Computed values

crystal  space group  method  result
Gd$_3$Au$_3$Bi$_4$  I$\bar{4}$3d  r2SCAN+rVV10  mean on site force constant (Gd) 75 N/m; mean on site force constant (Au) 103 N/m; mean on site force constant (Bi) 111 N/m
YbCdPb  P$\bar{6}$2m  DFT-r2SCAN  mean on site force constant (Yb) 49 N/m; mean on site force constant (Cd) 53 N/m; mean on site force constant (Pb) 86 N/m
hexagonal Dy(OH)$_3$  P6$_3$/m  DFT-r2SCAN  mean on site force constant (Dy) 244 N/m; mean on site force constant (O) 377 N/m; mean on site force constant (H) 285 N/m
rosiaite (PbSb$_2$O$_6$)  -  DFT-r2SCAN  mean on site force constant (Pb) 71 N/m; mean on site force constant (Sb) 580 N/m; mean on site force constant (O) 222 N/m
C$_6$H$_4$Br$_2$  P2$_1$/c  r2SCAN+rVV10  mean on site force constant (C) 734 N/m; mean on site force constant (H) 228 N/m; mean on site force constant (Br) 129 N/m
Ca$_2$Al$_2$O$_5$  Fmmm  DFT-r2SCAN  mean on site force constant (Ca) 166 N/m; mean on site force constant (Al) 364 N/m; mean on site force constant (O) 229 N/m
AlF3  Cmcm  DFT-r2SCAN  mean on site force constant (Al) 398 N/m; mean on site force constant (F) 184 N/m
CdAlAsSe  R3m  r2SCAN+rVV10  mean on site force constant (Cd) 98 N/m; mean on site force constant (Al) 150 N/m; mean on site force constant (As) 161 N/m; mean on site force constant (Se) 136 N/m
Zr2Zn  I4/mmm  DFT-r2SCAN  mean on site force constant (Zr) 118 N/m; mean on site force constant (Zn) 71 N/m
Ca2B2O5  P21/c  DFT-r2SCAN  mean on site force constant (Ca) 141 N/m; mean on site force constant (B) 632 N/m; mean on site force constant (O) 341 N/m
Mn$_3$TeO$_6$  R$\bar{3}$  r2SCAN+U  mean on site force constant (Mn) 136 N/m; mean on site force constant (Te) 729 N/m; mean on site force constant (O) 203 N/m
cubic CdMn$_7$O$_{12}$  -  r2SCAN+U  mean on site force constant (Cd) 52 N/m; mean on site force constant (Mn) 306 N/m; mean on site force constant (O) 163 N/m
Co4N  Pm-3m  DFT-r2SCAN  mean on site force constant (Co) 158 N/m; mean on site force constant (N) 308 N/m
tetragonal spinel LiZnNbO4  P4322  DFT-r2SCAN  mean on site force constant (Li) 53 N/m; mean on site force constant (Zn) 163 N/m; mean on site force constant (Nb) 523 N/m; mean on site force constant (O) 220 N/m
BaReH$_9$  P6$_3$/mmc  DFT-r2SCAN  mean on site force constant (Ba) 62 N/m; mean on site force constant (Re) 1044 N/m; mean on site force constant (H) 104 N/m
CaCd2As2  P-3m1  DFT-r2SCAN  mean on site force constant (Ca) 55 N/m; mean on site force constant (Cd) 73 N/m; mean on site force constant (As) 103 N/m